Calculated properties

1. monoclinic HfO2 (P21/c), Bi on Hf's site, charge +1, atom: Hf with 7 O at 2.04 to 2.28 Å, 3.5 Å from the defect: DFT (r2SCAN) ground-state Bader charge of Hf 2.66 e, shift in the QTAIM atomic charge of Hf from its value in the defect-free crystal 0.01 e